First-principles data

According to ωB97X-D3(BJ), the gas-phase protolysis Rh(Me-amd)(CO)2 + CH3OH → Rh(CH3O)(CO)2 + HMe-amd (HMe-amd: N,N'-dimethylacetamidine, Me-amd: N,N'-dimethylacetamidinate) has an interatomic distance R(Rh-O) of the newly created bond in the first product of 1.88 angstrom, a MBO(Rh–O) for the new bond in the first product of 0.69, a partial atomic charge (Hirshfeld) on Rh in product 1 of 0.31 e, an interatomic distance R(H-N) of the newly created bond in the second product of 1.00 angstrom and a Mayer's bond order for the new hydrogen-nitrogen bond in the second-listed product of 0.97. According to PBE0-D3(BJ), gaseous Rh(thd)3 (thd: 2,2,6,6-tetramethyl-3,5-heptanedionato) has a d_Rh-O (central atom-ligand bond) of 1.983 angstrom, an IAO atomic charge at the Rh centre of 1.23 e and a Q$_{Bader}$ of the central Rh of 1.53 e. According to ωB97X-D3(BJ), gaseous Rh(O)H2 (name: dihydridooxorhodium) has a rhodium–oxygen distance of 1.684 angstrom, a center-to-ligand Rh-H separation of 1.537 angstrom, a θ(H–Rh–H) of 91 deg and a hydrogen–rhodium–oxygen angle of 109 deg. At the ωB97X-D3(BJ) level, the product complex of the gas-phase ligand exchange Rh(C2H4)2(acac) + Al(CH3)3 → Rh(C2H4)2(CH3) + Al(acac)(CH3)2 (singlet; acac: acetylacetonate) shows a r_Rh–O (bond cleaved in the reaction) of 2.38 angstrom, a MBO of the Rh–O bond that breaks in the reaction of 0.08, a r_Al–C (bond cleaved in the reaction) of 4.36 angstrom, a MBO of the Al–C bond that breaks in the reaction of 0.00, a distance between the Rh and C atoms that become bonded in the reaction of 2.01 angstrom and a bond order (Mayer) of the Rh–C bond formed on going from reactants to products of 1.06.